DFT results

PBEsol predicts that Zr₃Sc₃Ru₂Pt₄ [I4/mmm] (remark: doubtful) has a ΔE_mix vs. P4/mmm Sc₃RuPt₂ and P4/mmm Zr₃RuPt₂ of -9.435 meV per atom.